| Formula | Space group | Functional | Calculated density [g/cm3] | Cohesive energy [eV per atom] | Fermi-level density of states [per eV per atom] |
|---|---|---|---|---|---|
| La4ON3 | Pm-3m, no. 221 | r²SCAN | 7.00 | 6.08 | 0.20 |